compound & symmetry & case & functional & remark & result \\
\hline
NiAs-type MoN & P63/mmc, no. 194 & - & r²SCAN & without LO-TO splitting & highest optical phonon frequency at Γ 560 1/cm \\
TiSn3S4Te4 & R3m & -2.4% biaxial strain in the (0001) plane, other dimensions held & PBEsol & - & calculated VBM–CBM gap 0.00 eV \\
zinc-blende InP & F-43m & -3% biaxial strain in the (001) plane & PBEsol & - & total energy per atom referenced to zero strain 14.29 meV/atom; half-trace of the in-plane stress tensor (compression negative) -2.957 GPa \\
ordered W0.5Mo0.5Se1.75Te0.25 & Cm, no. 8 & -0.75% biaxial strain in the (100) plane & HSE06@PBE & - & calculated lowest direct bandgap 1.548 eV \\
V3GeSe8 & - & 2D slab, +2.4% biaxial strain in its plane & LDA & doubtful & E_vac − E_F 5.54 eV \\
ordered Ba0.5Ca0.5TiO3 & Imm2, no. 44 & -1% biaxial strain in the (100) plane & CHGNet 0.3.0 (machine-learned potential) & - & volume per atom 12.8 Å3/atom \\
ordered CoGe0.25Si0.75 & P21, no. 4 & - & r²SCAN & - & lattice constant a 5.275 Å; length of lattice vector b 5.998 Å; c-axis length 5.927 Å; density 6.952 g/cm³; mean NN distance 2.274 Å; β (conventional cell) 90.01 deg \\
TiSiO4 & F-43m, no. 216 & on the lattice of ZrSiO4 & PBE & - & mean NN distance 1.728 Å; mean distance d_avg of the 4 nearest atoms from the Ti site 1.890 Å \\
ordered W0.75Mo0.25S2 & Imm2, no. 44 & -3% uniaxial strain along [100] & GFN1-xTB (tight binding) & doubtful & average electron effective mass 1.10 m₀ \\
delafossite CuAlO2 & R-3m & +1.6% biaxial strain in the (0001) plane & r²SCAN & - & total energy per atom referenced to zero strain 5.018 meV/atom; half-trace of the in-plane stress tensor (compression negative) 5.606 GPa \\
ordered FeSn0.25Si0.75 & R3, no. 146 & - & revPBE & - & calculated VBM–CBM gap 0.00 eV \\
Ga2In2P3F3 & R3, no. 146 & - & r²SCAN & doubtful: it includes the strain energy of another functional's geometry & E_f -0.99 eV/atom \\